First-principles data

| compound | symmetry | system | functional | remark | result |
|---|---|---|---|---|---|
| TaW2Mo3C3 | Cm | neutral Mo vacancy (site 2 of 3), 27-atom cell | WC | - | average DOS within approximately ±0.4 eV of the Fermi level 0.435 states/eV per atom |
| Mg2CdHg5Se2Te6 | P1 | - | HSE06 | doubtful: it includes the strain energy of another functional's geometry | enthalpy of mixing ΔH_mix from the Cm end members MgCd3SeTe3 and MgHg3SeTe3 -2.102 meV per atom |
| SrCa3O4 | Pm-3m | Bi substituting for Sr, 1 in 4 | SCAN | doubtful: the moment doesn't fit the electron count, so bands are partly filled on this k-mesh | total magnetic moment per cell 0.704 μ_B; maximum site-projected spin moment 0.023 μ_B |
| Co4Ni4CuRu5 | #6 | - | PBEsol | - | ΔEf 0.19 eV per atom |
| (001)-oriented Ag2Cu3 surface | #129 | thickness t = 16.4 Å | PBEsol | - | surface formation energy 1.15 J m-2 |
| BaMgAu2Al2 | P-3m1 | (11-20) surface, 6.7 Å film | r2SCAN | - | theoretical band gap 0.00 eV |
| CuF3 | - | oxygen substitutional on fluorine in a sheet, 1 of 24 replaced | r2SCAN | doubtful | electron affinity χ 8.43 eV |
| Hf2ZrAlN | Cmc21 | - | AM05 | doubtful: it includes the strain energy of another functional's geometry | enthalpy of mixing ΔH_mix from the Cmcm end members Hf3AlN and Zr3AlN -1.136 meV per atom |
| (110)-oriented VNiGe surface | #11 | thickness t = 11.3 Å | r²SCAN+rVV10 | - | surface formation energy 2.48 J m-2 |
| TaIr | #51 | - | r²SCAN+D3(BJ)+SOC | - | average DOS within approximately ±0.4 eV of the Fermi level 0.754 states/eV per atom |
| TiFe2Ir | #216 | ruthenium substitutional on iridium, 1 of 8 replaced | SevenNet-l3i5 (machine-learned potential) | - | substitution energy E_sub 0.76 eV |
| SrYSb | I4/mmm | - | PBEsol | - | second-order elastic constant C33 81.63 GPa; second-order elastic constant C44 22.01 GPa; Poisson's ratio (Voigt–Reuss–Hill average) 0.256 |